When Ca3ZnMnO6 [R-3c] is calculated with HSE06, the calculated VBM–CBM gap is 4.3 eV. We ran r2SCAN on Pd7B3 [#186] and found that its magnetization M is 0.0 μB/atom. When the (100) surface of In2AlN3 [Cmc21] is calculated with r2SCAN, the ionization potential (IP) is 5.3 eV. We ran r2SCAN, against HSE06's band edges on an interstitial nitrogen atom in BiYO3 [#161] and found that its depth of the donor charge transition level from the CBM is 2.57 eV, its acceptor level above the VBM is 1.81 eV and its deepest defect level measured from the nearest band edge is 1.84 eV.